Formula & Case & Theory & Remark & Core-level Al 2p3/2 binding-energy shift (relative to the substrate's own line) [eV] \\
\hline
amorphous Al$_2$O$_3$ surface at a coverage of 7.2 OH per nm² & surface Al atom (bonded to 5 O, and to O of the adsorbate; 2.1 Å below the adsorbate-free surface's top heavy atom) beside intact adsorbed CoCp(CO)2, areal coverage of 0.90 per square nanometer & HSE06 ΔSCF on r²SCAN+rVV10 geometries & its lab check passed, but had no case like this; one small patch, and a learned potential made the glass; the surface is metastable, as it has a lower form & 0.85 \\